Q: What does r2SCAN give for the (101̄0) surface of EuCdSn (space group P6₃mc) (top layer half a layer of Eu, then CdSn)?
A: The tensile surface stress averaged over directions is 0.0 N/m.

Task: estimate the r2SCAN with HSE06 band edges result for a native O interstitial (Oᵢ) in majindeite (Mg₂Mo₃O₈) (remark: further charges may be stable).
Answer: unpaired electrons (charge 0) 0.00, unpaired electrons (charge -1) 1 and unpaired electrons (charge -2) 0.00

Task: estimate the r2SCAN result for the (101) surface of Y3Ge5 (space group Fdd2) (ending in half a plane of Ge over Ge and Ge).
Answer: work function 3.9 eV

Task: estimate the r2SCAN result for the (1 1 0) surface of LiSr₄Si₄N₈F (space group P4nc) (top layer half a layer of N, then Si).
Answer: empty surface states below conduction bottom 0.46 eV and tensile surface stress averaged over directions -0.5 N/m

Q: What does r2SCAN give for the (110) surface of MnCuSb (space group F-43m) (ending in half a plane of MnCuSb over MnCuSb)?
A: The surface energy is 1.0 J/m2.

Task: estimate the r2SCAN with HSE06 band edges result for C substituting for P (C_P) in GaAl₃P₄ (space group P4̄3m).
Answer: transition level above valence band (0/-1) 0.12 eV and transition level below conduction band (0/-1) 2.19 eV

Q: What does r2SCAN+U give for a randomly mixed alloy of CaZr₀.₂₅V₀.₇₅O₃ (space group Pnma)?
A: The mean nearest neighbour distances (V–O) is 1.95 Å and the mean nearest neighbour distances (Zr–O) is 2.07 Å.

Task: estimate the r2SCAN result for CaAgP (space group P6̄2m).
Answer: formation energy -0.9 eV/atom

Task: estimate the r2SCAN result for the (0 1 0) surface of Sr₂NbN₃ (space group C2/c) (top layer 2 Sr, then 2 N).
Answer: calculated gap at face 1.64 eV

Q: What does r2SCAN+rVV10 give for the (1 1 2) surface of KPdPS₄ (space group P4₂/mnm) (top layer S, then half a layer of P and 2 S)?
A: The surface energy is 0.4 J/m2.

Task: estimate the HSE06 result for O on N's site in Mg3MoN4 (space group Pmn21) (site 4b at 0.23 0.68 0.6).
Answer: transition level above valence band (+1/0) 3.19 eV and transition level below conduction band (+1/0) 1.07 eV

Q: What does r2SCAN+rVV10 give for HfHTeCl (space group R3m)?
A: The volume is 20 Å³/atom.

Q: What does HSE06 give for Ga vacancy in Ga7BN8 (space group Cm) (site 4b at 0.34 0.24 0.17)?
A: The transition level above valence band (-2/-3) is 2.21 eV and the transition level below conduction band (-2/-3) is 1.22 eV.

Q: What does r2SCAN give for a dilute Sn impurity in YMgCu₄ (space group F4̄3m) (remark: it replaces Mg)?
A: The heat of solution at saturation is 0.53 eV and the change of volume is 1.2 Å³ per solute atom.

Task: estimate the r2SCAN+rVV10 result for the (1 0 0) surface of Ba₂SrSb₂ (space group P2₁/c) (top layer Ba, then Sb).
Answer: surface energy 0.6 J/m2

Task: estimate the HSE06 result for Sn substituting for In (Sn_In) in In₃AlO₆ (space group R3̄) (remark: further charges may be stable).
Answer: transition level above valence band (+1/0) 3.31 eV and transition level below conduction band (+1/0) 0.03 eV